Simulation summary

We ran r²SCAN on the (1 1 0) facet of Zr4GeN2 (Cmcm, #63) and found that its γ_surf is 1.88 J m-2. When barium gadolinium scandium oxide (Ba16GdSc15O40) (Pm, #6) is calculated with r²SCAN (remark: the magnetic order is undecided), the net magnetic moment μ is 0.10 μB/atom. We ran HSE on LaGaSi5N8 (Cm) and found that its formation energy per atom is -1.14 eV atom⁻¹. We ran r²SCAN+rVV10 on GaAl2BC3 (P63/mmc, #194) and found that its net magnetic moment μ is 0.00 μB/atom. We ran r²SCAN on the (11-22) facet of hafnium niobium nitride (Hf3Nb4N8) (P63/mmc, #194) and found that its work function φ is 3.32 eV. We ran r²SCAN+rVV10 on NaTlBi2Ti2O8 (P21, #4) and found that its formation energy per atom is -2.22 eV atom⁻¹. We ran r²SCAN on intermetallic Mn2Fe2Rh5Hg3 (Cmme, #67) (remark: the magnetic order is undecided) and found that its maximum on-site magnetic moment is 3.86 μB, its μ_0M_s is 1.11 T, its magnitude of the spin polarisation P at the Fermi energy is 40 % and its energy advantage of parallel spin alignment over the best alternative arrangement is 1 meV per magnetic atom. When Ni16Pt15AuGe7Si24B (P1, #1) is calculated with r²SCAN, the ρ is 9.88 g/cm³, the ΔE vs. competing phases is 38 meV per atom, the atomisation energy per atom is 5.31 eV atom⁻¹ and the density of states at the Fermi level is 0.30 per eV per atom.